The reaction O-[C3H9Si]* + Hf(NMe2)4 → O-Hf(NMe2)3* + [C3H9Si]NMe2 (Hf(NMe2)4 = tetrakis(dimethylamido)hafnium) at a full inhibitor layer of (diethylamino)trimethylsilane (bound by SiMe3(NEt2) + H* → SiC3H9* + C4H11N; 2.5 per nm²), less one molecule per cell, on amorphous HfO2 with 6.7 OH/nm² (A = 1.19 nm² per cell) was studied in rev-vdW-DF2//r2SCAN+rVV10 (remark: not checked against measurements; one patch of a glass that a learned potential made; other bonds change too), where its reaction energy (from the separated reactants to the adsorbed products) equals -1.12 eV and its reaction energy (from the separated reactants to the separated products) equals -0.42 eV.
Within PBE0-D3(BJ)/SMD//B3LYP-D4 with 12 explicit outer waters, [Ge(C6H4O2)(OH)2(H2O)](aq) + C6H6O2(aq) = [Ge(C6H4O2)2(H2O)2](aq) + H2O (ligand, in any protonation state: catecholate) (remark: not checked against measurements, and ωB97M-V/SMD's mean absolute error on binding constants is 1.8 log units) is found to have a log10 of the equilibrium constant at 25 °C of 6.0.
the gas-phase reaction Ru(EtCp)Me(CO)2 + NH3 → Ru(EtCp)(NH2)(CO)2 + CH4 was studied in transition-state theory on ωB97M-V//PBE0-D3(BJ) (remark: not checked against measurements; the barrier from the reactants' complex may be much higher), where its log10 of the rate per molecule in s⁻¹ under 100 Pa of the co-reactant (200 °C) equals -24.4, its log10 of the rate per molecule in s⁻¹ under 100 Pa of the co-reactant (300 °C) equals -19.7 and its log10 of the rate per molecule in s⁻¹ under 100 Pa of the co-reactant (400 °C) equals -16.3.
one Ir atom on free-standing monolayer graphene with a V2 defect singly H-terminated at all 4 rim sites (at the preferred binding site) was studied in r2SCAN+rVV10 (remark: a lower state that displaces an atom of the sheet isn't counted), where its distance from the sheet's mid-plane equals 0.54 Å, its Bader charge of Ir equals 0.49 e, its Hirshfeld moment of Ir equals 0.00 μB, its net spin moment equals 0 μB, its shortest Ir-H distance equals 1.74 Å and its shortest Ir-C distance equals 2.05 Å.
a single Ni adatom on α-cristobalite SiO2(101) with 4.9 F per nm² (before reaction with the surface) was studied in HSE06+D3(BJ)//r2SCAN+rVV10 (remark: the same calculation in r2SCAN+rVV10 missed its lab check; an atom lies within the surface; the program warned about an electronic state), where its binding energy against the free atom (positive if bound) equals 0.19 eV.
B_i migration in TiAl3 (titanium trialuminide) in I4/mmm, #139 (highest TS for 2D diffusion in the (001) plane, B coordination: 4 Al + 2 Ti) was studied in r²SCAN, where its vibrational energy ħω of B in the fixed host (lower of two modes across the path) equals 60 meV and its vibrational energy ħω of B in the fixed host (higher of two modes across the path) equals 103 meV.
Pd3Ca2Sb4 in I4/mmm, #139 (r2SCAN-relaxed structure) was studied in r2SCAN with spin–orbit coupling, where its mean Fermi velocity equals 5.78 ×10⁵ m/s.
A Zn atom (bonded to 4 O; 3.97 Å from the defect) at an O vacancy (charge +2; the missing O was bonded to 1 In and 2 Ga; nearest metals In at 2.5 Å, Ga at 2.6 Å, Ga at 2.8 Å, Zn at 3.3 Å and Zn at 3.3 Å) in a-InGaZnO4 (low density, 4.75 g/cc) was studied in HSE06 on r2SCAN geometries (remark: such values missed their lab check; a learned potential made the glass), where its quadrupole coupling C_Q of ⁶⁷Zn equals 25.9 MHz.
Within HSE06 on r2SCAN geometries, an O atom (bonded to 3 Ga; 3.05 Å from the defect) at an O vacancy holding one H (charge -1; as H on metal; the missing O was bonded to 2 Ga and 1 Zn; nearest metals Ga at 1.9 Å, Zn at 1.9 Å, Ga at 2.4 Å, Zn at 3.2 Å and Ga at 3.3 Å) in a-Ga-Zn-O (cation ratio Ga:Zn = 1:1) (remark: such values missed their lab check; a learned potential made the glass; metals trap two of the electrons, and in HSE06 such forms are almost never as stable as charge +1) is found to have a quadrupole coupling C_Q of ¹⁷O of 6.41 MHz.
Within CCSD(T)//ωB97X-D3(BJ), RhCl3 + HCOOH → Rh(HCOO)Cl2 + HCl (gas-phase protonolysis) (remark: the same calculation in ωB97M-V missed its lab check on activation energies; a ground state's spin is unsure; its basis overbinds saddles with such heavy atoms, so the barrier is probably too low) is found to have an activation enthalpy at 298 K (from separated reactants, singlet path) of -19.5 kJ/mol.
the gas-phase reaction HfCl3(NHiPr) → HfCl3 + NHiPr was studied in a collision-limit estimate on PBE0-D3(BJ) (remark: not checked against measurements), where its log10 of an upper bound on the high-pressure rate constant in s⁻¹ (200 °C) equals -26.5, its log10 of an upper bound on the high-pressure rate constant in s⁻¹ (300 °C) equals -18.4 and its log10 of an upper bound on the high-pressure rate constant in s⁻¹ (400 °C) equals -12.7.
Within binary-encounter-Bethe (BEB) theory on Hartree-Fock orbitals with an ωB97M-V threshold, gaseous Al(SiCl3)Cl2 (name: dichloro(trichlorosilyl)aluminium) (remark: not checked against measurements) is found to have a total electron-impact ionization cross section at 12 eV of 0.235 Å², a total electron-impact ionization cross section at 15 eV of 1.85 Å², a total electron-impact ionization cross section at 20 eV of 6.83 Å², a total electron-impact ionization cross section at 30 eV of 13.5 Å², a total electron-impact ionization cross section at 50 eV of 18.8 Å² and a total electron-impact ionization cross section at 70 eV of 19.7 Å².
Within harmonic transition-state theory on optB88-vdW//rev-vdW-DF2, the elementary step CH3CH2CH2* → CH3CHCH2* + H* at the Co/Si-terminated (100) surface of CoSi (remark: the same calculation in rev-vdW-DF2 missed its lab check on barriers) is found to have a log10 of the forward rate constant in s⁻¹ (200 °C) of 5.9, a log10 of the forward rate constant in s⁻¹ (300 °C) of 7.2, a log10 of the forward rate constant in s⁻¹ (400 °C) of 8.1 and a log10 of the backward rate constant in s⁻¹ (300 °C, per site at unit coverages) of 7.5.
Within PBE0-D3(BJ), gaseous SnH3(NH2) is found to have a shortest Sn-H distance (centre to ligand) of 1.706 Å, a longest Sn-H distance (centre to ligand) of 1.718 Å, a Sn-N distance (centre to ligand) of 2.036 Å, an intrinsic atomic orbital charge on the central Sn of 0.85 e and a Bader charge on the central Sn of 1.59 e.
Zr5Pb3Si in P63/mcm (r2SCAN structure) was studied in PBEsol + Boltzmann transport with a constant relaxation time (remark: the same calculation in r2SCAN missed its lab check on Hall coefficients for a constant mean free path; the mean Hall coefficient's sign depends on the scattering that is assumed), where its ordinary weak-field Hall coefficient at 295 K (negative if electron-like) (field along a) equals -2.52 ×10⁻¹⁰ m³/C, its ordinary weak-field Hall coefficient at 295 K (negative if electron-like) (field along c) equals 4.31 ×10⁻¹⁰ m³/C and its ordinary weak-field Hall coefficient at 295 K (negative if electron-like) (averaged over directions) equals -0.241 ×10⁻¹⁰ m³/C.
Within rev-vdW-DF2, an ordered monolayer of the phosphonic acid C10H6F17O3P (R-PO(OH)2 → RPO3H* + ½ H2, R = 1H,1H,2H,2H-perfluorodecyl) on unmodified tantalum (110) (2.61 molecules/nm², 1 per cell) (remark: this kind of calculation missed its lab check) is found to have a monolayer thickness (from the uncoated surface's top atom to the molecules', not counting H) of 12.5 Å.